r2SCAN with HSE06 band edges gives C on O's site in MgZnO2 [Pmc21] (an ordered alloy, on the 2a site with 2 Mg + 2 Zn neighbours at a mean 1.98 Å, in the growth that favours it most, with chemical potentials relative to the elements of 0 eV for C and -3.28 eV for O) (remark: the host itself is unstable; the chemical potentials are unsure; an unsure finite-size correction; not checked against measurements) an E_f(q = +4, EF = E_VBM) of -2.06 eV and an E_f(q = +3, EF = E_VBM) of -0.49 eV.

r2SCAN+rVV10 with HSE06 band edges + a polaron self-interaction correction gives Re on Zn's site in MgZnSe2 [P-4m2] (an ordered alloy, with chemical potentials relative to the elements of 0 eV for Re and 0 eV for Zn) (remark: not checked against measurements) an E_f(q = 0, EF = E_VBM) of 5.25 eV.

r2SCAN+rVV10 with HSE06 band edges predicts that interstitial Ta in orthorhombic Sb2Se3 [Pnma] (in the growth that favours it most, with chemical potentials relative to the elements of -1.85 eV for Ta) (remark: a lower state may be missing; the guest may have taken a host atom's site; not checked against measurements) has an E_f(q = +2, EF = E_VBM) of 0.60 eV.

r2SCAN with HSE06 band edges gives a lead substitutional on aluminum (Pb_Al) in AlGa7As8 [#216] (an ordered alloy, in the growth that favours it most, with chemical potentials relative to the elements of -0.18 eV for Pb and -1.24 eV for Al) (remark: not checked against measurements) an E_f(q = +1, EF = E_VBM) of 0.20 eV, an E_f(q = 0, EF = E_VBM) of 1.52 eV, an E_f(q = -1, EF = E_VBM) of 3.28 eV and a midgap formation energy of 0.94 eV.

r2SCAN with HSE06 band edges gives a bismuth substitutional on arsenic (Bi_As) in luzonite AlGa3As4 [#215] (an ordered alloy, in the growth that favours it most, with chemical potentials relative to the elements of 0 eV for Bi and -0.85 eV for As) (remark: the defect may not keep this charge in a larger cell; not checked against measurements) an E_f(q = +1, EF = E_VBM) of 1.06 eV.

r2SCAN with HSE06 band edges predicts that a boron substitutional on aluminum (B_Al) in Al3InAs4 [#215] (an ordered alloy, in the growth that favours it most, with chemical potentials relative to the elements of -0.24 eV for B and -1.25 eV for Al) (remark: not checked against measurements) has an E_f(q = 0, EF = E_VBM) of 1.38 eV and a midgap formation energy of 1.38 eV.

r2SCAN with HSE06 band edges + a polaron self-interaction correction predicts that a strontium substitutional on indium (Sr_In) in AlInP2 [#115] (in the growth that favours it most, with chemical potentials relative to the elements of -2.39 eV for Sr and -0.52 eV for In) (remark: not checked against measurements) has an E_f(q = 0, EF = E_VBM) of 2.84 eV.

r2SCAN with HSE06 band edges predicts that a manganese substitutional on zinc (Mn_Zn) in Zn7MgSe8 [#216] (an ordered alloy, on the 4b site with 4 Se neighbours at a mean 2.47 Å, in the growth that favours it most, with chemical potentials relative to the elements of -1.87 eV for Mn and -1.55 eV for Zn) (remark: the defect may not keep this charge in a larger cell; not checked against measurements) has an E_f(q = +2, EF = E_VBM) of 0.48 eV and an E_f(q = +1, EF = E_VBM) of 0.15 eV.

r2SCAN with HSE06 band edges + a hydrogenic model with r2SCAN's band mass predicts that a boron substitutional on magnesium (B_Mg) in Zn3MgSe4 [#215] (an ordered alloy, in the growth that favours it most, with chemical potentials relative to the elements of -0.17 eV for B and -2.64 eV for Mg) (remark: not checked against measurements) has an E_f(q = 0, EF = E_VBM) of 2.45 eV.

r2SCAN with HSE06 band edges predicts that interstitial Ag in rutile GeO2 [P42/mnm] (in the growth that favours it most, with chemical potentials relative to the elements of 0 eV for Ag) (remark: a lower state may be missing; an unsure finite-size correction; not checked against measurements) has an E_f(q = +3, EF = E_VBM) of 2.17 eV.

r2SCAN+rVV10 with HSE06 band edges gives a barium substitutional on indium (Ba_In) in indium antimonide-I (in the growth that favours it most, with chemical potentials relative to the elements of -2.48 eV for Ba and -0.3 eV for In) (remark: an unsure finite-size correction; not converged with the cell's size; not checked against measurements) an E_f(q = +1, EF = E_VBM) of 2.12 eV, an E_f(q = -1, EF = E_VBM) of 3.33 eV and a midgap formation energy of 2.30 eV.

r2SCAN with HSE06 band edges gives Pt on Mg's site in MgAl2O4 spinel [Fd-3m] (in the growth that favours it most, with chemical potentials relative to the elements of 0 eV for Pt and -5.14 eV for Mg) (remark: an unsure finite-size correction; not checked against measurements) an E_f(q = +3, EF = E_VBM) of -1.50 eV.

r2SCAN with HSE06 band edges predicts that Cr on Pb's site in PbZrO3 [Pbam] (on the 4g site with 4 O neighbours at a mean 2.50 Å, in the growth that favours it most, with chemical potentials relative to the elements of -2.4 eV for Cr and 0 eV for Pb) (remark: not converged with the cell's size; not checked against measurements) has an E_f(q = -2, EF = E_VBM) of 9.18 eV.

HSE06 gives tantalum in an interstitial position (Ta_i) in Al7BN8 [#8] (an ordered alloy, with the pure elements as reservoirs) (remark: a lower state may be missing; a hybrid suits this metal reservoir poorly; not checked against measurements) an E_f(q = 0, EF = E_VBM) of 4.29 eV, an E_f(q = -1, EF = E_VBM) of 7.31 eV and an E_f(q = -2, EF = E_VBM) of 12.26 eV.

r2SCAN with HSE06 band edges predicts that Bi on Te's site in alpha-TeO2 [P41212] (in the growth that favours it most, with chemical potentials relative to the elements of -2 eV for Bi and -0.97 eV for Te) (remark: not checked against measurements) has an E_f(q = +1, EF = E_VBM) of 0.27 eV, an E_f(q = -1, EF = E_VBM) of 2.36 eV and a midgap formation energy of 0.28 eV.

r2SCAN+rVV10 with HSE06 band edges gives an Er atom occupying an In lattice site in ordered In0.75Al0.25As [P-43m] (atomically ordered alloy, growth limit most favourable to defect formation, erbium and indium chemical potentials of -2.84 and 0 eV, respectively, measured from the elements) (remark: the guest's 4f shell is frozen; not checked against measurements) an E_f(q = 0, EF = E_VBM) of 1.68 eV and a midgap formation energy of 1.68 eV.

r2SCAN with HSE06 band edges gives an indium substitutional on aluminum (In_Al) in Al8SbAs7 [#216] (an ordered alloy, on the 16e site with 4 As neighbours at a mean 2.48 Å, in the growth that favours it most, with chemical potentials relative to the elements of 0 eV for In and -0.04 eV for Al) (remark: not checked against measurements) an E_f(q = 0, EF = E_VBM) of 0.39 eV and a midgap formation energy of 0.39 eV.

r2SCAN with HSE06 band edges gives a gold substitutional on zirconium (Au_Zr) in PZT 50/50 (Pb2ZrTiO6) [#160] (in the growth that favours it most, with chemical potentials relative to the elements of 0 eV for Au and -9.04 eV for Zr) (remark: not checked against measurements) an E_f(q = +1, EF = E_VBM) of 1.63 eV, an E_f(q = 0, EF = E_VBM) of 3.01 eV, an E_f(q = -1, EF = E_VBM) of 4.21 eV, an E_f(q = -3, EF = E_VBM) of 6.72 eV and a midgap formation energy of 0.90 eV.

r2SCAN with HSE06 band edges gives a gold substitutional on niobium (Au_Nb) in B-niobium pentoxide [#15] (in the growth that favours it most, with chemical potentials relative to the elements of 0 eV for Au and -7.36 eV for Nb) (remark: not checked against measurements) an E_f(q = -2, EF = E_VBM) of 8.92 eV, an E_f(q = -3, EF = E_VBM) of 11.98 eV, an E_f(q = -4, EF = E_VBM) of 15.21 eV and a midgap formation energy of 4.43 eV.

r2SCAN+rVV10 with HSE06 band edges gives Nb on Ge's site in cristobalite-like GeSe2 [I-42d] (in the growth that favours it most, with chemical potentials relative to the elements of -2.18 eV for Nb and -0.06 eV for Ge) (remark: an unsure finite-size correction; not checked against measurements) an E_f(q = -4, EF = E_VBM) of 9.99 eV and an E_f(q = -5, EF = E_VBM) of 12.65 eV.

r2SCAN+rVV10 with HSE06 band edges + a hydrogenic model with r2SCAN's band mass gives a carbon substitutional on bismuth (C_Bi) in alpha-bismuth selenide (in the growth that favours it most, with chemical potentials relative to the elements of 0 eV for C and -1.09 eV for Bi) (remark: not checked against measurements) an E_f(q = 0, EF = E_VBM) of 3.56 eV.

r2SCAN+rVV10 with HSE06 band edges gives palladium in an interstitial position (Pd_i) in 2H-molybdenum ditelluride (in the growth that favours it most, with chemical potentials relative to the elements of -0.41 eV for Pd) (remark: a lower state may be missing; not checked against measurements) an E_f(q = 0, EF = E_VBM) of 1.17 eV and a midgap formation energy of 1.17 eV.

r2SCAN with HSE06 band edges predicts that a substitutional nickel atom (Ni_Si) in c-silicon (in the growth that favours it most, with chemical potentials relative to the elements of -1.05 eV for Ni and 0 eV for Si) (remark: not checked against measurements) has an E_f(q = +2, EF = E_VBM) of 2.89 eV and an E_f(q = +1, EF = E_VBM) of 2.52 eV.

r2SCAN+rVV10 with HSE06 band edges + a hydrogenic model with r2SCAN's band mass gives zinc in an interstitial position (Zn_i) in tellurobismuthite (bismuth telluride) (in the growth that favours it most, with chemical potentials relative to the elements of -0.62 eV for Zn) (remark: a lower state may be missing; not checked against measurements) an E_f(q = +1, EF = E_VBM) of 0.64 eV and an E_f(q = 0, EF = E_VBM) of 1.48 eV.

r2SCAN+rVV10 with HSE06 band edges predicts that nickel in an interstitial position (Ni_i) in arsenic triselenide (As2Se3) [#12] (in the growth that favours it most, with chemical potentials relative to the elements of -0.79 eV for Ni) (remark: a lower state may be missing; the defect may not keep this charge in a larger cell; not checked against measurements) has an E_f(q = +4, EF = E_VBM) of 0.78 eV.

r2SCAN+rVV10 with HSE06 band edges gives a bismuth substitutional on arsenic (Bi_As) in Al4Sb3As [#215] (an ordered alloy, in the growth that favours it most, with chemical potentials relative to the elements of 0 eV for Bi and -1.22 eV for As) (remark: not checked against measurements) an E_f(q = 0, EF = E_VBM) of -0.12 eV and a midgap formation energy of -0.12 eV.

r2SCAN with HSE06 band edges gives a niobium substitutional on calcium (Nb_Ca) in calcium fluoride (CaF2) [#225] (in the growth that favours it most, with chemical potentials relative to the elements of 0 eV for Nb and -4.25 eV for Ca) (remark: not checked against measurements) an E_f(q = +2, EF = E_VBM) of -9.77 eV, an E_f(q = +1, EF = E_VBM) of -5.34 eV, an E_f(q = 0, EF = E_VBM) of 2.72 eV, an E_f(q = -1, EF = E_VBM) of 11.74 eV and a midgap formation energy of -0.62 eV.

r2SCAN+rVV10 with HSE06 band edges gives a manganese substitutional on cadmium (Mn_Cd) in sphalerite-type cadmium telluride (in the growth that favours it most, with chemical potentials relative to the elements of -0.23 eV for Mn and 0 eV for Cd) (remark: not checked against measurements) an E_f(q = 0, EF = E_VBM) of 0.09 eV and a midgap formation energy of 0.09 eV.

r2SCAN+rVV10 with HSE06 band edges predicts that chlorine in an interstitial position (Cl_i) in galena (lead sulfide) (in the growth that favours it most, with chemical potentials relative to the elements of -1.52 eV for Cl) (remark: a lower state may be missing; the guest may have taken a host atom's site; not checked against measurements) has an E_f(q = +1, EF = E_VBM) of 1.76 eV and a midgap formation energy of 2.17 eV.

HSE06 predicts that a boron substitutional on aluminum (B_Al) in Al7GaN8 [#8] (an ordered alloy, on the 4b site with 4 N neighbours at a mean 1.89 Å, with the pure elements as reservoirs) (remark: not checked against measurements) has an E_f(q = +1, EF = E_VBM) of 1.92 eV.

r2SCAN+rVV10 with HSE06 band edges gives platinum in an interstitial position (Pt_i) in γ-indium monoselenide [#160] (in the growth that favours it most, with chemical potentials relative to the elements of -0.62 eV for Pt) (remark: a lower state may be missing; not checked against measurements) an E_f(q = +1, EF = E_VBM) of 1.10 eV, an E_f(q = 0, EF = E_VBM) of 1.10 eV, an E_f(q = -1, EF = E_VBM) of 2.49 eV and a midgap formation energy of 1.10 eV.

r2SCAN with HSE06 band edges predicts that Br on O's site in cubic La2O3 [Ia-3] (in the growth that favours it most, with chemical potentials relative to the elements of -3.84 eV for Br and -6.12 eV for O) (remark: not converged with the cell's size; not checked against measurements) has an E_f(q = +1, EF = E_VBM) of -1.80 eV and a midgap formation energy of 0.66 eV.